Computed values

With PET-OMat-S (machine-learned potential), we obtain for CaMg2Al2Se6 (P1, no. 1) (remark: doubtful: the cell and its end members may not have kept one structure) a mixing energy relative to Mg3Al2Se6 and Ca3Al2Se6 in the R3 structure of 16.09 meV/atom.